DFT results

Sr₂Zr₃O₈ (space group #12); DFT-r2SCAN; bulk modulus: 115 GPa
PbGe₄O₉ (space group #5); DFT-r2SCAN; bulk modulus: 119 GPa
Fe₂Ir (space group #123); DFT-r2SCAN; bulk modulus: 228 GPa
Y3Mg2Os (space group P4/mmm); DFT-r2SCAN; bulk modulus: 55 GPa
Li₂Mn₂(PO₄)₃ (space group #2); r2SCAN+U; bulk modulus: 85 GPa
Sc₁₆Co₂₄NiIr₇ (space group #12); DFT-r2SCAN; bulk modulus: 156 GPa
Y4Al2N (space group I4/mmm); DFT-PBEsol; bulk modulus: 70 GPa
Cs₂MgFe(CN)₆ (space group #225); r2SCAN+rVV10; bulk modulus: 58 GPa
SrCrHO₂ (space group #123); DFT-r2SCAN; bulk modulus: 144 GPa
Ni₁₅Ti₄O₂₄ (space group #8); DFT-r2SCAN; bulk modulus: 157 GPa
Sr₂PdGe (space group #38); r2SCAN+rVV10; bulk modulus: 42 GPa
Y₅Co₂Au (space group #140); DFT-r2SCAN; bulk modulus: 65 GPa
Gd₂CuO₄ (space group #139); DFT-r2SCAN; bulk modulus: 157 GPa
CaCdGa (space group #12); r2SCAN+rVV10; bulk modulus: 53 GPa
HfTa3B4 (space group Pmm2); DFT-r2SCAN; bulk modulus: 271 GPa
Zr2Co17 (space group P63/mmc); DFT-r2SCAN; bulk modulus: 190 GPa